Ti4MoAl3 (P4/mmm), neutral Ti vacancy, 32-atom cell, from the pure elements by r2SCAN meta-GGA → E_f 1.87 eV